Q: What does GGA-PBE give for NbAgLi2S4 (space group P-42m) (remark: doubtful: the cell and its end members may not have kept one structure)?
A: The mixing energy relative to Li3NbS4 and Ag3NbS4 in the P-43m structure is -9.522 meV per atom.